DFT (r2SCAN) predicts that a neutral missing As atom (site 3 of 3) in Ga3In5As3Sb5 [Cm, #8] (32-atom simulation cell, with respect to the elemental phases) (remark: doubtful) has a formation energy of 2.50 eV.
DD-r2SCANH gives a neutral Sc vacancy (6-fold site) in MgSc4ZnO8 [R3m] (28-atom cell) a theoretical E_LUMO − E_HOMO of 2.912 eV, a total spin moment per cell of 3 Bohr magnetons and a maximum local spin moment of 0.856 Bohr magnetons.
hybrid DFT (HSE06) predicts that Pb substituting for Sc in thortveitite (Sc2Si2O7) [C2/m] (16.7% Pb) has a theoretical width of the largest electronic gap close to EF of 3.711 eV, a theoretical E_LUMO − E_HOMO of 1.222 eV, a total spin moment per cell of 1 Bohr magnetons and a maximum local spin moment of 0.309 Bohr magnetons.
HSE12 gives a (100) slab of MnMg3O4 [I4/mmm, #139] (4.3 Å thin film) (remark: not the ground state; doubtful: this k-mesh is coarse for a metal) an E_vac − E_CBM of 1.58 eV.
hybrid DFT (HSE06) gives a (10-10) slab of Hg2U [P6/mmm, #191] (13.2 Å thin film) an electron work function of 4.45 eV.
hybrid DFT (HSE06) gives substitutional B on the N site (site 2 of 3) in W3Ti2N5 [P-6m2, #187] (substituted fraction x = 1/20) a near-Fermi-level density of states (DOS, window half-width ≈ 0.4 eV) of 0.148 states/eV per atom.
hybrid DFT (HSE06) predicts that substitutional Pb on the Sb site in Nb3Sb2Te5 [I-43m, #217] (substituted fraction x = 1/8) has a theoretical width of the largest electronic gap close to EF of 0.753 eV, a theoretical E_LUMO − E_HOMO of 0.111 eV, a total spin moment per cell of 1 Bohr magnetons and a maximum local spin moment of 0.213 Bohr magnetons.
DFT (r2SCAN) gives ZnRb2Ge [Cmcm, #63] a lattice parameter a of 10.96 Å, a length of lattice vector b of 7.899 Å and a unit-cell parameter c of 6.397 Å.
vdW-DF3-opt2 predicts that a (100) slab of MoZr2Ge2 [P4/mbm, #127] (6.8 Å thin film) has a theoretical bandgap of 0.00 eV.
hybrid DFT (HSE06) predicts that Pb4AgLi3Te4F4 [I-42m, #121] has a theoretical bandgap of 1.68 eV.
DFT (r2SCAN) predicts that SnGe2SiTe5S3 [P1, #1] has a V/N of 32.4 Å³/atom.
PBEsol+DMFT predicts that a (11-20) slab of W2VCN2 [P-6m2, #187] (4.3 Å thin film) has a long-time d-shell moment in the paramagnet (maximum over sites) of 0.451 Bohr magnetons, a max. instantaneous d moment of 1.814 Bohr magnetons and an effective mass enhancement of 1.192.
DFT (r2SCAN) gives substitutional Hf on the Y site in IrYSi [Pnma, #62] (12.5% Hf doping) a near-Fermi-level density of states (DOS, window half-width ≈ 0.4 eV) of 0.371 states/eV per atom.
DFT (r2SCAN) predicts that a neutral missing Al atom (site 4 of 5) in Al5Ga2As4Sb3 [R3m, #160] (42 atoms per supercell) has a mean radial shift ⟨Δr⟩ of the defect's first neighbours (negative if inward) of -0.007 Å and a max. displacement of host atoms of 0.119 Å.
When bulk CuGaTe2 (chalcopyrite, I-42d) is measured, the band gap is 1.2 eV (300 K). DFT (PBEsol) gives a (110) slab of chalcopyrite copper gallium telluride (8.5 Å thin film) a theoretical min. direct gap of 1.097 eV.
rMS-RPBEl predicts that the neutral Mo self-interstitial in Mo4Ta2C3 [C2/m, #12] (27-atom simulation cell, with respect to the elemental phases) (remark: doubtful: it includes the strain energy of another functional's geometry) has a formation energy of 7.71 eV.